{"formula": "orthorhombic CuZnVO4(1 0 1)", "sg": "I2_12_12_1, #24", "xc": "r²SCAN+U+rVV10", "surface energy σ [J/m²]": 0.8}
{"formula": "trigonal Cu3FeGaRh3O9", "sg": "P3m1, #156", "xc": "r²SCAN+U", "largest local moment [μB]": 4.03, "E(lowest non-FM order) − E(FM) [meV per magnetic atom]": -7}
{"formula": "CoZn2In", "sg": "Cmcm", "xc": "r2SCAN meta-GGA", "largest local moment [μB]": 1.26, "saturation magnetization [T]": 0.00, "unsigned degree of spin polarisation at E_F [%]": 0.00, "E(lowest non-FM order) − E(FM) [meV per magnetic atom]": -12}
{"formula": "Sc3B4C", "sg": "C2", "xc": "r2SCAN meta-GGA", "enthalpy of formation [eV per atom]": -0.8}
{"formula": "Sc3Hf4N8", "sg": "C2/m", "xc": "r2SCAN meta-GGA", "average volume per atom [A^3/atom]": 12}
{"formula": "tetragonal TiCr2In", "sg": "P4mm, #99", "xc": "r2SCAN meta-GGA", "remark": "the magnetic order is undecided", "net spin moment [μB per atom]": 0.0}
{"formula": "cubic BaTaO3(1 1 1)", "sg": "Pm-3m, #221", "xc": "DFT (PBEsol)", "surface energy σ [J/m²]": 1.6}
{"formula": "zircon-type HfSiO4", "xc": "PBE0", "net spin moment [μB per atom]": 0.0}
{"formula": "tetragonal FeCoPt2", "sg": "I4/mmm, #139", "xc": "r²SCAN with spin-orbit coupling in second variation", "orbital magnetic moment of the most magnetic atom (r2SCAN) [μB]": 0.060}
{"formula": "orthorhombic Nb4B", "sg": "Pmmn, #59", "case": "compare: mixture", "xc": "BEEF-vdW", "BEEF-vdW formation energy [eV per atom]": -0.314, "formation energy uncertainty from the BEEF-vdW ensemble [eV per atom]": 0.047, "uncertainty in the energy above the competing-phase mixture [meV per atom]": 7, "fraction of the ensemble in which it is lower in energy than the mixture of competing phases [%]": 0.00}
{"formula": "cubic Fe5Al6Si2", "sg": "I-43m, #217", "case": "double counting: fixed, bands: r2scan, kelvin: 600", "xc": "r²SCAN+DMFT at 600 K with a fixed double counting, paramagnetic", "charge gap of the paramagnetic DMFT solution [eV]": 0.0, "max. long-lived local moment m_z (DMFT, PM phase) [μB]": 0.90, "largest single-axis instantaneous local moment from dynamical mean-field theory [μB]": 1.88}
{"formula": "triclinic BeSn2N2", "sg": "P1, #1", "xc": "r²SCAN+rVV10", "enthalpy of formation [eV per atom]": -0.3}